DFT results

At the r2SCAN+rVV10 level, a vacuum-separated Hf₀.₅Zr₀.₅O₂ (210) slab containing 12 cation planes and constructed from the antipolar orthorhombic structure (space group Pbca) (orientation given in the axes of a 10.0 × 5.2 × 5.1 Å cell, Hf planes alternating with Zr planes, both faces clean) (remark: not checked against measurements) shows a mean bond length of O bound to 2 cations (at the face with the higher vacuum level) of 1.99 Å, a mean Bader charge of O bound to 2 cations (at the face with the higher vacuum level) of -1.26 e, a mean bond length of O bound to 3 cations (at the face with the higher vacuum level) of 2.11 Å and a mean Bader charge of O bound to 3 cations (at the face with the higher vacuum level) of -1.31 e.
At the r2SCAN+rVV10 level, a free-standing (001) film of 6 cation layers cut from polar orthorhombic (Pca21) HfO2 (polar axis c, with 1 × (O replaced by N on the positive face and H⁺ added on the negative face) per 26 Å² cell) (remark: not checked against measurements) shows a mean bond length of O bound to 2 cations (at the polarization's positive face) of 1.97 Å, a mean Bader charge of O bound to 2 cations (at the polarization's positive face) of -1.25 e, a mean bond length of O bound to 4 cations (at the polarization's positive face) of 2.20 Å and a mean Bader charge of O bound to 4 cations (at the polarization's positive face) of -1.37 e.
At the r2SCAN+rVV10 level, a free-standing (001) slab of polar orthorhombic (Pca21) ZrO₂ with 6 cation layers (biaxially strained by +3%, bare surfaces, polar axis [001], surface polarity assigned as cut) (remark: not checked against measurements; the film left that phase as it relaxed, and what it became depends on the search) shows a mean bond length of O bound to 2 cations (at the polarization's negative face) of 1.98 Å, a mean Bader charge of O bound to 2 cations (at the polarization's negative face) of -1.21 e, a mean bond length of O bound to 4 cations (at the polarization's negative face) of 2.27 Å and a mean Bader charge of O bound to 4 cations (at the polarization's negative face) of -1.39 e.